DFT results

ReAlPb (No. 129) by DFT-PBEsol -> min. optical phonon freq. at Γ (imag. as negative) 46.43 cm^-1
CuAu2AsSe4 (No. 121) by DFT-PBEsol -> min. optical phonon freq. at Γ (imag. as negative) 23.80 cm^-1
15R-SiC (No. 160), -0.8% biaxial strain in the (11-20) plane by non-SCC DFTB (tight binding) -> min. optical phonon freq. at Γ (imag. as negative) 173.7 cm^-1
MgSiN2 (No. 122), on the lattice of CdSiN2 by DFT-PBEsol -> min. optical phonon freq. at Γ (imag. as negative) 246.5 cm^-1, ⟨ε∞⟩ 4.714, orientationally averaged refractive index in the long-wavelength limit 2.171, signed birefringence (nε − nω) 0.067
BaOCl (No. 12) by HSE06+D3 -> min. optical phonon freq. at Γ (imag. as negative) 70.62 cm^-1
TiSnTe4 (P3m1), on the lattice of ZrSnTe4 by r2SCAN+D3(BJ) -> min. optical phonon freq. at Γ (imag. as negative) 13.43 cm^-1
CaAg (Cmcm) by DFT (r2SCAN) -> min. optical phonon freq. at Γ (imag. as negative) 77.20 cm^-1
CsNaMg2Sb2 (P-3m1), on the lattice of CsNaCd2Sb2 by SevenNet-l3i5 (machine-learned potential) -> min. optical phonon freq. at Γ (imag. as negative) 31.82 cm^-1
MgGa2Se4 (No. 166) by HSE06+D3 -> min. optical phonon freq. at Γ (imag. as negative) 33.34 cm^-1
In5GaSb6 (No. 157) by DFT (r2SCAN) -> min. optical phonon freq. at Γ (imag. as negative) 33.07 cm^-1, directionally averaged lattice thermal conductivity κL at 300 K 10.24 W/m·K, lattice thermal conductivity κ⊥ (normal to c) at 300 K 10.17 W/m·K, c-axis κ_lat at 300 K 10.39 W/m·K, average lattice thermal conductivity of the isotopically pure crystal at 300 K 10.29 W/m·K
MgCd2HgSSe3 (No. 6) by hybrid DFT (HSE06) -> min. optical phonon freq. at Γ (imag. as negative) 28.07 cm^-1
Si5C3 (No. 160), -2% uniaxial strain along [0001] by DFT (r2SCAN) -> min. optical phonon freq. at Γ (imag. as negative) 106.0 cm^-1